| formula | theory | remark | exchange frequency per pathway with a surface atom at 25 °C [s⁻¹] | exchange frequency per pathway with a surface atom at 100 °C [s⁻¹] | exchange frequency per pathway with a surface atom at 250 °C [s⁻¹] | exchange frequency per pathway with a surface atom at 400 °C [s⁻¹] |
|---|---|---|---|---|---|---|
| single Ru adatom on 1 ML pseudomorphic Zn/Cu(100) | transition-state theory on PBEsol | not checked against measurements; the adatom is metastable, as it's lower once it enters or rearranges the surface; the adatom is partly embedded, or the surface buckles under it; functionals disagree on its spin; the added element's arrangement is assumed; the prefactor is assumed, and may be tenfold off | 5200 | 430000 | 7.3e+07 | 1.3e+09 |